* indium aluminum gallium selenide (In2AlGaSe6) [R3m, rhombohedral], under uniaxial strain of +1.5% in the [11-20] direction, other dimensions fixed: rev-vdW-DF2 hole conductivity effective mass (directional harmonic mean) 0.675 m₀, E(ε) − E(0) 1.433 meV per atom, tension-positive uniaxial stress 1.228 GPa
* Pt7Al [Fm-3m]: r2SCAN+SOC atomic volume 15.0 Å³/atom
* lanthanum iron gallium sulfide (La3FeGaS7) [P63, hexagonal], spin-restricted: HSE06 (remark: doubtful: it includes the strain energy of another functional's geometry) ΔE relative to the FM-initialized calculation 0.59 meV per Fe atom
* intermetallic Mg2Ni2Ga3 [C2/m, monoclinic], at the lattice parameters of Mg2Ir2Ga3: r2SCAN average nearest-neighbour interatomic distance 2.536 Å, mean distance between the nickel site and the 10 closest atoms 2.677 Å
* titanium tantalum boride (TiTa3B4) [Pmm2, orthorhombic]: r2SCAN ΔEf -0.89 eV/atom
* intermetallic IrPt4Al5 [P4/mmm, tetragonal], at the lattice parameters of IrCo4Al5: r2SCAN mean density of states in a window of roughly ±0.2 eV centred on EF 0.283 states/eV per atom, elastic stiffness constant C11 483.7 GPa, elastic stiffness constant C12 440.7 GPa, elastic stiffness constant C13 482.9 GPa, elastic stiffness constant C33 471.0 GPa, elastic stiffness constant C44 206.9 GPa
* rubidium copper manganese telluride (RbCuMnTe2) [I-4m2, tetragonal], -1.2% [001] uniaxial strain: mBJ largest single-site spin moment (m_max) 4.155 μ_B
* C2 Mn6 O1 [P42/mnm, tetragonal]: r2SCAN magnetic moment 1.99 Bohr magnetons per atom
* Y2TiPd6 [P6/mmm], on the lattice of Y2TiCu6: HISS mean density of states in a window of roughly ±0.2 eV centred on EF 0.378 states/eV per atom, spin polarization near the Fermi level 19.56 %, largest single-site spin moment (m_max) 1.242 μ_B
* NbWMn4 [P-3m1]: HSE06 atomic volume 12.3 Å³/atom
* intermetallic Ta2Ir [I4/mmm, tetragonal], under uniaxial strain of +2% in the [001] direction, other dimensions fixed: r2SCAN mean density of states in a window of roughly ±0.2 eV centred on EF 0.919 states/eV per atom, average vF 3.913 10⁵ m/s, E(ε) − E(0) 7.878 meV per atom, tension-positive uniaxial stress 7.545 GPa
* francium potassium scandium chloride (Fr2KScCl6) [Fm-3m, cubic]: SCAN (remark: doubtful) hole conductivity effective mass (directional harmonic mean) 2.466 m₀
* Hg4STe3 [P-43m]: LDA atomic volume 31.0 Å³/atom
* intermetallic IrRh7 [Fm-3m, cubic]: PBEsol lowest q = 0 optical phonon frequency ν_opt (minus sign if imaginary) 125.8 1/cm
* Ge2 O6 Ti1 [P-31m, trigonal], at the lattice parameters of ZrGe2O6: HSE06 calculated minimum vertical band gap 3.639 eV
* copper aluminum oxide (CuAl2O4) [P-42m, tetragonal]: MACE-MPA-0 (machine-learned potential) arithmetic mean of the Voigt and Reuss shear moduli 42.31 GPa, E_VRH 111.7 GPa, elastic stiffness constant C11 140.8 GPa, elastic stiffness constant C12 114.7 GPa, elastic stiffness constant C13 73.28 GPa, elastic stiffness constant C33 136.0 GPa
* Rb1 Sb1 Te2 [R3m, rhombohedral]: r2SCAN ΔEf -0.60 eV/atom
* lithium sulfide (LiS) [P63/mmc, hexagonal], +4.5% (0001) biaxial strain: PBEsol me* 0.73 m₀
* zinc-blende GaSb [F-43m]: PET-MAD-S 1.6 (machine-learned potential) K0 49 GPa; vs measured: bulk modulus 56.35 GPa (cubic, 298 K)
* molybdenum nitride (Mo2N) [P-31m, trigonal]: PBEsol mean density of states in a window of roughly ±0.2 eV centred on EF 0.634 states/eV per atom, arithmetic mean of the Voigt and Reuss shear moduli 138.0 GPa, E_VRH 362.3 GPa, elastic stiffness constant C11 496.7 GPa, elastic stiffness constant C12 178.3 GPa, elastic stiffness constant C13 282.5 GPa; vs measured: Mo2N (fcc, Fm-3m): Young's modulus 401 GPa (film, nanoindentation)
* C3 N6 Sc1 Y1 [Cm, monoclinic]: PBEsol onset energy of strong light absorption (abs. coeff. 10/μm) 3.113 eV, optical reflectivity at a wavelength of 589 nm 21.08 %, refractive index at 589 nm 2.698, extinction coefficient k at 589 nm 0.011, refractive index at 193 nm 2.022, extinction coefficient k at 193 nm 1.409
* TiBi2RuO6 [R3]: r2SCAN ΔEf -1.70 eV/atom
* NbAsP [P2/c]: optB88-vdW calculated energy band gap 0.00 eV
* manganese boride (MnB4) [Immm, orthorhombic]: HSE06 mean density of states in a window of roughly ±0.2 eV centred on EF 0.056 states/eV per atom, spin polarization near the Fermi level -16.92 %, largest single-site spin moment (m_max) 0.816 μ_B